formula  system  functional  remark  wall line energy γ_DW (negative values indicate a preference for stripes) [meV/Å]  DW thickness via the steepest gradient between neighbouring rows [Å]  maximum polar displacement within a domain as a fraction of the single-domain value
uncharged 180° domain wall in a CuInP2S6-type monolayer of CuAlP2S6  started between two rows of mobile ions, two walls per 4 cells  LDA  not checked against measurements; the wall may be at a saddle, and functionals differ widely  -17.74  4.9  1.03